Simulation summary

With HSE06 ΔSCF, we obtain for a Si atom (bonded to 4 Si at 2.34 to 2.56 Å; 2.1 Å from the defect's centre; 6.3 Å into the Si from the interface) at a Si vacancy (charge -2; 7.7 Å into the Si from the interface) in a stack of SiO2-covered Si(001) strained by 1.5% in biaxial compression (remark: atoms' shifts narrowly missed their lab check; one small model of the interface; the frozen core made Si's shifts 12% too large in test molecules) a Si 2p core-level shift (CLS) referenced to the same atom in the defect-free cell of -0.99 eV.
Calculations on a Si atom (bonded to 3 O at 1.62 to 1.67 Å and 1 Si at 2.48 Å; 1.4 Å from the defect's centre; 4.4 Å into the amorphous SiO2 from the interface) at an O vacancy (charge 0; 5.4 Å into the amorphous SiO2 from the interface) in a stack of 4H-SiC(1-100)/SiO2 interface structure with PBEsol ΔSCF on HSE06 geometries (remark: atoms' shifts narrowly missed their lab check; one small model of the interface; the frozen core made Si's shifts 12% too large in test molecules; includes this model's interface dipole) yield a Si 2p binding energy minus its average over interior sites of the 4H-SiC without the defect of 1.84 eV, an initial-state term of the Si 2p XPS chemical shift, measured from the mean peak position within the 4H-SiC of the defect-free model of 0.85 eV and a total minus initial-state Si 2p core-level shift, both referenced to the mean line inside defect-free 4H-SiC of 0.99 eV.